First-principles data

Task: estimate the DFT (PBE) result for Mg$_{2}$CdPAs (P3m1).
Answer: a 4.246 Å, c-axis lattice parameter 6.799 Å, theoretical density 4.176 g/cm3, average nearest-neighbor distance 2.685 Å, shortest bond length from Cd to its first coordination sphere 2.683 Å and longest Cd bond length in the first coordination shell 2.696 Å

Task: estimate the DFT (PBEsol) result for Al$_{3}$P$_{2}$As (C222) (+0.8% equibiaxial strain in (001)).
Answer: a 5.584 Å, b-axis lattice constant 16.75 Å, c-axis lattice parameter 5.494 Å, theoretical density 2.816 g/cm3, average nearest-neighbor distance 2.393 Å and shortest bond length from Al to its first coordination sphere 2.380 Å